crystal  system  functional  remark  result
(101) surface of α-cristobalite SiO2 with a single-silanol density of 4.9 nm⁻²  O atom (in C8H14HfNO; bonded to C and Hf; accepting an H bond from O) of the adsorbed product of the step O-Hf(C5H5)(NMe2)2* + MeOH → O-Hf(C5H5)(NMe2)(OMe)* + HNMe2 (earlier: HfCp(NMe2)3 binds at O-H and loses NMe2 as HNMe2), surface concentration Γ = 0.61 nm⁻²  HSE06 ΔSCF on r2SCAN+rVV10 geometries  its lab check passed, but had no case like this; the product may have lower forms  O 1s binding energy (referenced to the vacuum level of the adsorbate-free surface, calibrated to one measured line) 537.25 eV; O 1s binding energy shift relative to the substrate peak -0.71 eV
a-HfO2 functionalized with OH at 6.7 groups/nm²  O atom (bonded to H and C, and to Hf of the surface) of intact adsorbed CF3COOH, surface concentration Γ = 0.84 nm⁻²  HSE06 ΔSCF on r2SCAN+rVV10 geometries  its lab check passed, but had no case like this; one small patch, and a learned potential made the glass; at best metastable, as a reacted form is lower; a bond of the surface opens  O 1s binding energy (referenced to the vacuum level of the adsorbate-free surface, calibrated to one measured line) 537.66 eV; O 1s binding energy shift relative to the substrate peak 3.31 eV
hydroxylated α-Al2O3(0001) surface with 15.3 bridging OH groups per nm²  O atom (in C3H9HfO3; bonded to C and Hf; accepting an H bond from O; one of 3 alike) of the adsorbed product of the step O-H* + Hf(OMe)4 → O-Hf(OMe)3* + MeOH, surface concentration Γ = 0.73 nm⁻²  r2SCAN ΔSCF on r2SCAN+rVV10 geometries  its lab check passed, but had no case like this; the product may have lower forms  O 1s binding energy (referenced to the vacuum level of the adsorbate-free surface, calibrated to one measured line) 535.08 eV; O 1s binding energy shift relative to the substrate peak 0.84 eV; O 1s initial-state shift vs. the substrate line 0.61 eV; core-hole screening contribution to the O 1s BE shift relative to the substrate signal 0.23 eV